compound	case	theory	r(Rh–I) for the bond formed in the first product [Å]	Mayer bond order (MBO) of the newly formed Rh–I bond in the first product	Hirshfeld charge of Rh in the first product [e]	interatomic distance R(H-C) of the newly created bond in the second product [Å]	H–C Mayer bond order in the second product (new bond)
the gas-phase protolysis Rh(EtCp)(chd) + HI → Rh(chd)I + EtCpH	EtCpH: 1-ethylcyclopentadiene, chd: 1,3-cyclohexadiene	ωB97X-D3(BJ)	2.54	0.95	0.26	1.11	0.92